PBEsol run on ZrN (space group Fm-3m), randomly placed Cu atoms on Zr sites, 12.0 per 100 lattice sites, or 24% of the Zr sites (remark: the lattice partly rebuilt itself on relaxing; not fully relaxed) finished: minimum Cu–Cu nearest-neighbor distance = 2.35 Å, minimum interatomic distance r_min for Cu-Zr pairs = 2.65 Å, minimum interatomic distance r_min for Cu-N pairs = 1.81 Å, minimum Zr–Zr nearest-neighbor distance = 3.06 Å, minimum interatomic distance r_min for Zr-N pairs = 2.05 Å, minimum N–N nearest-neighbor distance = 2.85 Å